Calculated properties

BaSb2Te4 [Cmcm]; r2SCAN+rVV10; nearest neighbours (Sb–Te) 2.98 Å; nearest neighbours (Ba–Te) 3.37 Å